Simulation summary

Task: estimate the WC result for the (001) surface of LaBrI2 (P21/m) (22.5 Å film).
Answer: E<sub>vac</sub> − E<sub>CBM</sub> 3.91 eV

Q: What does rVV10 give for a sheet of Zr2TiSn2Se10 (C2/m) (2 layers)?
A: The E<sub>vac</sub> − E<sub>CBM</sub> is 5.67 eV.